First-principles data

the aqueous cleavage of the Ge-N bond of GeF3-NHGe(OH)3 (a cluster model of the oxidised surface of a nitride of Ge) by F⁻ (3 further explicit waters, etchant at 1 mol/L, associative path) was studied in ωB97M-V/SMD//B3LYP-D4 (remark: this method missed its lab check), where its electronic energy of the fourth transition state (Ge–N bond breaking) with respect to the isolated reactants equals -138.4 kJ/mol and its electronic energy of the post-reaction complex with respect to the separated reactants equals -175.8 kJ/mol.